KTaN2 (I-42d, #122)
functional: r2SCAN+rVV10
ΔE_f: -1.13 eV/atom

Ce2Sn3As5 (R-3m)
functional: r²SCAN
ΔE_f: -0.69 eV/atom